| Compound | Space group | Method | Shear modulus [GPa] | Young modulus [GPa] |
|---|---|---|---|---|
| tetragonal Cd4BeSe5 | I-4 | LDA | 21 | 57 |
| triclinic Mn6Fe7 | P-1 | r2SCAN | 56 | 141 |
| TaCu2 | P6/mmm | r2SCAN | 88 | 229 |
| monoclinic FeCo4Ni8 | C2/m | r2SCAN | 92 | 241 |
| Ta3MnRu4 | P4/mmm | r2SCAN | 106 | 278 |
| rhombohedral SrSc17B36 | R-3m | r2SCAN | 190 | 427 |
| Y3Ni5Al19 | Cmcm | r2SCAN | 74 | 181 |
| cubic ordered Ba0.25Sr0.75O | Pm-3m | r2SCAN | 52 | 130 |